We ran HSE on Fr₄ICl₃ [Cmmm, No. 65] and found that its calculated direct band gap is 4.77 eV, its calculated E_gap with SO coupling is 4.47 eV and its calculated lowest direct energy gap with spin–orbit effects is 4.47 eV. We ran HSE on UO2Br [Cmcm] and found that its calculated direct band gap is 2.97 eV. We ran HSE on C6H6ClN3 [P21/c] and found that its calculated direct band gap is 4.01 eV and its calculated E_gap with SO coupling is 3.85 eV. We ran HSE on Li2Ta2O3F6 [P3121] and found that its calculated direct band gap is 5.50 eV, its calculated E_gap with SO coupling is 5.37 eV and its calculated lowest direct energy gap with spin–orbit effects is 5.37 eV. When C₁₃H₁₂O₅ [P2₁, No. 4] is calculated with HSE, the calculated direct band gap is 4.63 eV and the calculated E_gap with SO coupling is 4.63 eV. We ran HSE on FeCrIrO6 [P-31c] and found that its calculated direct band gap is 0.69 eV. When the barium zirconium ruthenium oxide Ba₃ZrRu₂O₉ [P6₃/mmc, No. 194] is calculated with HSE, the calculated direct band gap is 1.43 eV. We ran r2SCAN+rVV10 on Rb₃Tl₂Cl₃F₂ [I4/mmm, No. 139] and found that its calculated direct band gap is 4.37 eV and its calculated E_gap with SO coupling is 4.06 eV. When Rb4I3Cl [Cmmm] is calculated with HSE, the calculated direct band gap is 4.81 eV, the calculated E_gap with SO coupling is 4.52 eV and the calculated lowest direct energy gap with spin–orbit effects is 4.52 eV. We ran HSE on the gallium hafnium chloride Ga₃HfCl₇ [Cm, No. 8] and found that its calculated direct band gap is 3.58 eV, its calculated E_gap with SO coupling is 3.47 eV and its calculated lowest direct energy gap with spin–orbit effects is 3.57 eV. We ran HSE on the radium manganese niobium oxide Ra₂MnNbO₆ [I4/mmm, No. 139] and found that its calculated direct band gap is 2.90 eV and its calculated E_gap with SO coupling is 2.67 eV. When norsethite barium magnesium carbonate [R3̄m, No. 166] is calculated with GW (G₀W₀@r2SCAN), the calculated direct band gap is 7.75 eV, the quasiparticle residue at the top of the valence band is 0.80, the renormalisation factor Z at the conduction-band minimum is 0.86, the calculated E_gap with SO coupling is 7.65 eV and the calculated lowest direct energy gap with spin–orbit effects is 7.76 eV. We ran HSE on RbInTe [Cmcm] and found that its calculated direct band gap is 0.25 eV, its calculated E_gap with SO coupling is 0.18 eV and its calculated lowest direct energy gap with spin–orbit effects is 0.22 eV. We ran HSE on the thallium barium iron oxide TlBa₂FeO₅ [Cmc2₁, No. 36] and found that its calculated direct band gap is 2.68 eV and its calculated E_gap with SO coupling is 2.67 eV. When Tb2GeNbN5 [Cmc21] is calculated with HSE (remark: 4f levels left out), the calculated direct band gap is 1.32 eV. We ran HSE on In(SH)S [Pmn2₁, No. 31] and found that its calculated direct band gap is 1.97 eV and its calculated E_gap with SO coupling is 1.90 eV.